{"compound": "wurtzite GaN", "space_group": "P63mc", "system": "Nb on Ga's site, charge 0, spin 1, about C3v symmetry, nucleus: Ga with 4 N at 1.93 to 1.95 Å, 3.24 Å from the atom with the most spin, mean of 6 alike", "method": "DD-PBE0 on HSE06 geometries", "remark": "the isotropic part lacks core polarization", "⁶⁹Ga isotropic hyperfine coupling [MHz]": 52.7, "Ga-69 dipolar hyperfine constant A_dip (A∥ = A_iso + 2A_dip) [MHz]": 1.77}
{"compound": "zinc-blende GaAs", "space_group": "F-43m", "system": "As on Ga's site next to Be on Ga's site, charge 0, spin 1/2, about Cs symmetry, nucleus: Ga with 4 As at 2.45 to 2.46 Å, 10.14 Å from the atom with the most spin", "method": "PBEsol on HSE06 geometries", "remark": "the isotropic part lacks core polarization", "⁶⁹Ga isotropic hyperfine coupling [MHz]": 73.6, "Ga-69 dipolar hyperfine constant A_dip (A∥ = A_iso + 2A_dip) [MHz]": 1.94}
{"compound": "monoclinic gallium sesquioxide", "system": "C-for-O substitution next to a Be-for-Ga substitution, charge 0, spin 1/2, on the Ga site with 4 O at a mean 1.84 Å and the O site with 3 Ga at a mean 1.87 Å, about C1 symmetry, nucleus: Ga with 4 O at 1.81 to 2.01 Å, 2.83 Å from the atom with the most spin", "method": "PBEsol on HSE06 geometries", "remark": "this charge is never the stable one; the isotropic part lacks core polarization", "⁶⁹Ga isotropic hyperfine coupling [MHz]": 118, "Ga-69 dipolar hyperfine constant A_dip (A∥ = A_iso + 2A_dip) [MHz]": 7.54}